## CoZn3 (I4/mmm, No. 139)
r²SCAN results
Vzz at the Co nucleus: 1.81 ×10²¹ V/m²
asymmetry parameter of the electric field gradient at Co: 0.07
unsigned quadrupole coupling constant (QCC) of Co: 18.4 MHz
highest NQR transition frequency for Co: 3.94 MHz

## ZrTi2InB (P4/mmm, No. 123)
r²SCAN results
Vzz at the B nucleus: 0.16 ×10²¹ V/m²
asymmetry parameter of the electric field gradient at B: 0.30
unsigned quadrupole coupling constant (QCC) of B: 0.156 MHz
highest NQR transition frequency for B: 0.079 MHz

## Sc3PdZn2 (P-3m1, No. 164)
r²SCAN results
Vzz at the Pd nucleus: -0.09 ×10²¹ V/m²
asymmetry parameter of the electric field gradient at Pd: 0.00
unsigned quadrupole coupling constant (QCC) of Pd: 1.48 MHz
highest NQR transition frequency for Pd: 0.443 MHz
Vzz at the Zn nucleus: -0.09 ×10²¹ V/m²
asymmetry parameter of the electric field gradient at Zn: 0.00

## Pd6TeSe (Amm2, No. 38)
r²SCAN results
Vzz at the Te nucleus: 6.33 ×10²¹ V/m²
asymmetry parameter of the electric field gradient at Te: 0.31
Vzz at the Se nucleus: -7.73 ×10²¹ V/m²
asymmetry parameter of the electric field gradient at Se: 0.35